1. OH-terminated anatase TiO2(001) (4.7 terminal OH nm⁻²), F atom (bonded to Mo; F-Mo 1.84 Å; one of 2 alike) of intact adsorbed MoF6, at a coverage of 0.78/nm²: r2SCAN ΔSCF on r2SCAN+rVV10 geometries (remark: not checked against measurements; the real surface's full reconstruction is left out; at best metastable, as a reacted form is lower) initial-state component of the F 1s binding energy shift with respect to F bound to Mo in gaseous MoF6 -1.16 eV
2. Si, complex of substitutional zinc and the sodium interstitial, charge 0, spin 1/2, about Cs symmetry, nucleus: Na with 1 Zn at 2.50 Å and 9 Si at 2.54 to 2.83 Å, part of the defect, 2.77 Å from the atom with the most spin: DD-PBE0 on HSE06 geometries (remark: probably depends on the cell's size; the isotropic part lacks core polarization) isotropic hyperfine constant A_iso of ²³Na -1.74 MHz, anisotropic HFCC b for Na-23 (A_parallel = a + 2b) 1.65 MHz
3. pristine molybdenum (110) substrate, I atom (in I3Ti; bonded to Ti, and to 3 Mo of the surface; one of 3 alike) of reacted TiI4 (split into I3Ti (on Mo) and I (on Mo)), at a coverage of 0.89/nm²: r2SCAN on r2SCAN+rVV10 geometries (remark: other products may be lower) ground-state QTAIM charge of I -0.53 e, I Bader charge (core-hole state, incl. hole charge) -0.15 e, Bader electrons gained by the adsorbate upon core-hole creation (overestimates the charge transfer) 0.72, highest minus lowest initial-state I 3d5/2 core-level shift (CLS) among like atoms 0.24 eV
4. α-cristobalite SiO2(101) surface with 4.9 F atoms per nm², one impact of a neutral 25 eV Ar atom, incident along the surface normal, aim point 0.1 Å from the topmost Si, trajectory 0.72 Å from F (1.3 Å above the top) and 0.10 Å from Si (0.1 Å below the top), T = 0 K, depth measured down from the topmost host atom (negative above): r2SCAN molecular dynamics (remark: one trajectory, not a mean) E_kin,slab(t = 1.2 fs) 0.00 eV, E_kin,slab(t = 7.1 fs) 0.00 eV, E_kin,slab(t = 13 fs) 0.06 eV, E_kin,slab(t = 20.4 fs) 3.91 eV, E_kin,slab(t = 30.8 fs) 13.05 eV, E_kin,slab(t = 44.4 fs) 12.11 eV